First-principles data

When the (110) surface of HfTa3Si2 (Fmm2) (4.4 Å film) is calculated with HISS+SOC (remark: doubtful: it includes the strain energy of another functional's geometry), the surface energy is 2.6 J/m2.
When a (101̄0)-oriented surface of trigonal Na₆OTe₂ (#164) (11.8 Å thin film) is calculated with GGA-PBEsol, the surface energy is 0.4 J/m2.
When a (101)-oriented surface of tetragonal AuV₈ (#139) (11.6 Å thin film) is calculated with MS0 (remark: doubtful: it includes the strain energy of another functional's geometry), the surface energy is 2.8 J/m2.
We ran GGA-PBEsol on a (010)-oriented surface of orthorhombic RuTa₂Sc (#71) (9.0 Å thin film) and found that its surface energy is 2.2 J/m2.